DFT results

rev-vdW-DF2 run on TaN(10-11) surface reaction TaNF3* → TaNF2* + F* (ε phase, N-terminated slab) finished: r(Ta···F) of the scissile bond in the transition structure = 3.06 Å, abs(ν_imag) at the TS, rigid slab = 19 1/cm, net atomic Bader charges summed over the adsorbate in the transition state = -0.96 e, zero-point energy correction to the forward activation energy = -0.01 eV
rev-vdW-DF2 run on H* + TaF5* → HF* + TaF4* on Si-terminated TaSi2(10-12) (remark: the barrier may be too low, as DFT didn't follow the whole path) finished: r(Ta···F) of the scissile bond in the transition structure = 3.08 Å, fluorine-hydrogen distance in the activated complex (bond being formed) = 0.96 Å, abs(ν_imag) at the TS, rigid slab = 46 1/cm, net atomic Bader charges summed over the adsorbate in the transition state = -0.23 e, zero-point energy correction to the forward activation energy = 0.05 eV